Calculated properties

At the DFT (r2SCAN) level, a neutral O vacancy in Ba2ZrFeO6 (I4/mmm) (30-atom cell, from the pure elements) shows a defect formation energy of 2.12 eV. At the PET-OMAD-S (machine-learned potential) level, a neutral Ag vacancy (site 1 of 2) in CsRbAg2HfSe4 (P2) (36-atom cell, from the pure elements) shows a defect formation energy of 0.76 eV. According to hybrid DFT (HSE06), a neutral native O interstitial in monoclinic NiV$_{2}$O$_{6}$ (nickel metavanadate) (#15) (36-site supercell, all Δμ = 0 relative to the elemental phases) has a defect formation energy of 1.43 eV. At the PET-OMat-S (machine-learned potential) level, a neutral vacancy on the Ba sublattice in hexagonal BaRuY$_{3}$ (#194) (30-site supercell, all Δμ = 0 relative to the elemental phases) shows a defect formation energy of 1.18 eV. According to hybrid DFT (HSE06), a neutral native In interstitial in tetragonal InLa$_{2}$Pd$_{3}$Sn$_{4}$ (#115) (30-site supercell, all Δμ = 0 relative to the elemental phases) (remark: doubtful: it includes the strain energy of another functional's geometry) has a defect formation energy of 3.52 eV. At the DFT (PBEsol) level, a neutral vacancy on the In sublattice (site 3 of 4) in orthorhombic As$_{2}$In$_{3}$Sb (#25) (24-site supercell, all Δμ = 0 relative to the elemental phases) shows a defect formation energy of 2.36 eV. At the PBEsol+D3(BJ) level, neutral H in an interstitial position in orthorhombic AlGa$_{5}$Sb$_{6}$ (#25) (24-site supercell, all Δμ = 0 relative to the elemental phases) (remark: doubtful: it includes the strain energy of another functional's geometry) shows a defect formation energy of 1.16 eV. According to DFT (r2SCAN), a neutral vacancy on the K sublattice (14-fold site) in anti-K2NiF4-type Br$_{2}$K$_{4}$O (35-site supercell, all Δμ = 0 relative to the elemental phases) has a defect formation energy of 2.14 eV. According to hybrid DFT (HSE06), a neutral native N interstitial in orthorhombic Ca$_{3}$InN$_{3}$ (#63) (28-site supercell, all Δμ = 0 relative to the elemental phases) (remark: doubtful: it includes the strain energy of another functional's geometry) has a defect formation energy of 1.25 eV. According to DFT (LDA), a neutral vacancy on the Si sublattice (site 2 of 2) in trigonal C$_{4}$MoSi$_{2}$Ti (#156) (32-site supercell, all Δμ = 0 relative to the elemental phases) (remark: doubtful: it includes the strain energy of another functional's geometry) has a defect formation energy of 4.36 eV. According to DFT (LDA), a neutral Se-on-Sn antisite (site 3 of 3) in trigonal S$_{2}$Se$_{6}$Sn$_{3}$Ta (#156) (48-site supercell, all Δμ = 0 relative to the elemental phases) (remark: doubtful: it includes the strain energy of another functional's geometry) has a defect formation energy of 1.74 eV. At the DFT (LDA) level, a neutral vacancy on the Ta sublattice (site 1 of 3) in orthorhombic C$_{8}$NbTa$_{6}$W (#71) (32-site supercell, all Δμ = 0 relative to the elemental phases) (remark: doubtful: it includes the strain energy of another functional's geometry) shows a defect formation energy of 4.80 eV. At the DFT (PBEsol) level, a neutral Ge-on-Si antisite in trigonal GeSi (#156) (36-atom supercell, Si-rich conditions) shows a defect formation energy of -0.07 eV. According to BEEF-vdW, a neutral Ru-on-La antisite in tetragonal LaRu$_{2}$Si$_{2}$Sr (#99) (24-site supercell, all Δμ = 0 relative to the elemental phases) has a defect formation energy of 3.49 eV. At the vdW-DF2 level, a neutral vacancy on the Ti sublattice (next to 3 Hf, 1 Ti and 12 Zn) in trigonal HfTi$_{3}$Zn$_{8}$ (#156) (36-site supercell, all Δμ = 0 relative to the elemental phases) (remark: doubtful: it includes the strain energy of another functional's geometry) shows a defect formation energy of 0.99 eV. According to hybrid DFT (HSE06), neutral H in an interstitial position in rhombohedral Ba$_{3}$Cu$_{3}$Si$_{2}$ (#166) (32-site supercell, all Δμ = 0 relative to the elemental phases) (remark: doubtful: it includes the strain energy of another functional's geometry) has a defect formation energy of 0.08 eV. According to optB88-vdW, a neutral native Hg interstitial in tetragonal AsHgPd$_{5}$ (#123) (28-site supercell, all Δμ = 0 relative to the elemental phases) (remark: doubtful: it includes the strain energy of another functional's geometry) has a defect formation energy of 2.37 eV. According to DFT (r2SCAN), a neutral Ag vacancy (site 4 of 4) in Ag7In3 (P-1) (30-atom cell, In-rich) has a defect formation energy of 0.42 eV. At the r2SCAN+rVV10 level, a neutral I-on-Pb antisite (8-fold site) in orthorhombic F$_{7}$IPb$_{4}$ (#63) (24-site supercell, all Δμ = 0 relative to the elemental phases) (remark: doubtful: the cell's symmetry or starting geometry may have kept it from a lower structure) shows a defect formation energy of 6.02 eV. According to hybrid DFT (HSE06), a neutral Mo-on-Ta antisite in Ta2W3Mo2 (C2/m) (28-atom cell, from the pure elements) (remark: doubtful: it includes the strain energy of another functional's geometry) has a defect formation energy of 0.28 eV. According to DFT (PBEsol), a neutral Ag vacancy (next to 3 Ag, 8 Ca and 3 Rh) in Ca4RhAg3 (R-3m) (32-atom cell, from the pure elements) has a defect formation energy of 0.45 eV. According to DFT (PBEsol), a neutral Sn vacancy in MnPt9Sn2 (P4/mmm) (24-atom cell, from the pure elements) has a defect formation energy of 2.83 eV. At the r2SCAN+rVV10 level, a neutral vacancy on the Ni sublattice (site 3 of 4) in monoclinic LaNi$_{8}$Y$_{3}$ (#8) (36-site supercell, all Δμ = 0 relative to the elemental phases) shows a defect formation energy of 1.95 eV. According to vdW-DF, a neutral Se vacancy (site 1 of 2) in Y4ZnSe3 (I4/mmm) (32-atom cell, from the pure elements) (remark: doubtful: it includes the strain energy of another functional's geometry) has a defect formation energy of 4.39 eV. According to DFT (PBEsol), a neutral Ir vacancy in V6IrGe (Pm-3) (32-atom cell, from the pure elements) has a defect formation energy of 5.08 eV. At the hybrid DFT (HSE06) level, a neutral vacancy on the Ca sublattice in orthorhombic CaYZn$_{4}$ (#71) (24-site supercell, all Δμ = 0 relative to the elemental phases) (remark: doubtful: it includes the strain energy of another functional's geometry) shows a defect formation energy of 2.48 eV. At the SevenNet-0 (machine-learned potential) level, a neutral vacancy on the Al sublattice in trigonal AlIn$_{2}$N$_{4}$Sc (#156) (32-site supercell, all Δμ = 0 relative to the elemental phases) shows a defect formation energy of 7.43 eV. According to r2SCAN+D3(BJ)-ATM+SOC, a neutral Ru-on-Ir antisite (site 2 of 2) in tetragonal Ir$_{3}$RuSc$_{4}$ (#139) (32-site supercell, all Δμ = 0 relative to the elemental phases) (remark: doubtful: it includes the strain energy of another functional's geometry) has a defect formation energy of 0.99 eV. According to DFT (LDA), a neutral native In interstitial in triclinic As$_{6}$GaIn$_{6}$Sb (#1) (28-site supercell, all Δμ = 0 relative to the elemental phases) (remark: doubtful: it includes the strain energy of another functional's geometry) has a defect formation energy of 1.54 eV. At the PET-OMAD-S (machine-learned potential) level, a neutral W-on-Ta antisite in tetragonal GeSi$_{3}$TaW (#99) (24-site supercell, all Δμ = 0 relative to the elemental phases) shows a defect formation energy of 0.29 eV. At the DFT (r2SCAN) level, a neutral W vacancy in TaW2Mo3 (P4/mmm) (24-atom cell, from the pure elements) (remark: doubtful) shows a defect formation energy of 4.16 eV. According to PET-MAD-S 1.6 (machine-learned potential), a neutral vacancy on the Si sublattice (next to 5 Si, 1 Ti and 4 V) in orthorhombic Si$_{6}$TiV$_{2}$ (#21) (36-site supercell, all Δμ = 0 relative to the elemental phases) has a defect formation energy of 2.02 eV.